DFT results

Calculations on the reaction Ru(dmpd)2* → Ru(CH3C(CH2)CHC(CH2)CH2)(dmpd)* + H* on Ru(10-15) precovered with 1.2 dmpd per nm² (1.69 nm² cell, dmpd: 2,4-dimethylpentadienyl) with r2SCAN+rVV10//rev-vdW-DF2 (remark: the same calculation in rev-vdW-DF2 missed its lab check on clean surfaces' barriers) yield an energy of the transition state relative to the gas-phase reactant of -3.36 eV.
With RPBE//rev-vdW-DF2, we obtain for MoO<sub>2</sub>Br<sub>2</sub> adsorbed on Si-terminated Mo<sub>3</sub>Si(110) precovered with 5.9 I per nm² (lateral cell area: 1.35 nm²) (remark: the same calculation in rev-vdW-DF2 missed its lab check on clean surfaces; the layer rearranges into a higher form than its reference, and a lower one may exist; it may split as it lands) a change in adsorption energy from the clean surface (positive if weaker) of 3.09 eV.
Calculations on N-substituted CdTe (F-43m, 6.25% N occupancy on the Te site, 9.0×10²⁰ cm⁻³) (neutral dopants in a periodic supercell, lattice constants fixed at the undoped r2SCAN+rVV10 values, without SOC) with HSE06 on r2SCAN geometries (remark: not checked against measurements) yield a shift of the valence band edge on doping (aligned at the host's cores) of 0.022 eV, a spectral weight kept by the valence band edge of 92 %, a share of the valence band edge on N of 3.5 %, a shift of the conduction band edge on doping (aligned at the host's cores) of -0.334 eV, a spectral weight kept by the conduction band edge of 88 % and a share of the conduction band edge on N of 4.2 %.
Calculations on adsorbed Ni(CH<sub>2</sub>CHCH<sub>2</sub>)<sub>2</sub> on the Ni-terminated δ-phase Ni<sub>2</sub>Si(100) slab (lattice parameters b < a < c) with a preadsorbed N(CH<sub>3</sub>)<sub>2</sub> coverage of 2.9 nm⁻² (lateral cell area: 1.05 nm²) with rev-vdW-DF2 (remark: this method missed its lab check on clean surfaces; the layer rearranges into a higher form than its reference, and a lower one may exist; an adsorbed state may be short-lived) yield an adsorption energy (negative if bound) of -1.48 eV.